Calculations on the (100) surface of Ga3NPSb (Imm2) (5.5 Å film) with DFT-r2SCAN yield an electronic density of states near the Fermi level (within about 0.2 eV) of 0.156 states/eV per atom.
Calculations on Ni2LaSbN (Cmcm) with DFT-HSE06 yield an electronic density of states near the Fermi level (within about 0.2 eV) of 0.439 states/eV per atom.
Calculations on the (110) surface of AuMoTi2 (Fm-3m) (film thickness 6.7 Å) with DFT-HSE06 yield an electronic density of states near the Fermi level (within about 0.2 eV) of 0.682 states/eV per atom.
With DFT-PBEsol, we obtain for the (100) surface of TaHfVO6 (P42nm) (film thickness 9.5 Å) an electronic density of states near the Fermi level (within about 0.2 eV) of 0.356 states/eV per atom, a spin polarization P close to the Fermi level of 100 % and a maximum local spin moment of 1.714 μ_B.
Calculations on the (100) surface of GaAg2BaGe (P4/nmm) (film thickness 9.1 Å) with DFT-HSE06 yield an electronic density of states near the Fermi level (within about 0.2 eV) of 0.496 states/eV per atom.
With HISS, we obtain for AuV (P21/m) an electronic density of states near the Fermi level (within about 0.2 eV) of 0.513 states/eV per atom and an average vF of 5.268 10⁵ m/s.
Calculations on the (11-20) surface of Pt2NiSi4 (R-3m) (5.7 Å film) with HISS yield an electronic density of states near the Fermi level (within about 0.2 eV) of 0.286 states/eV per atom.
With HISS, we obtain for the (100) surface of InPd2SrSi (P4/nmm) (film thickness 8.7 Å) an electronic density of states near the Fermi level (within about 0.2 eV) of 0.537 states/eV per atom.